Simulation summary

compound	space group	case	functional	work function [eV]
VCuAl	-	(001) surface slab, roughly 8 angstroms thick	rev-vdW-DF2+SOC	4.7
trigonal NbW2	P-3m1	(10-10) face, 15.6 Å thick	r2SCAN+SOC	4.2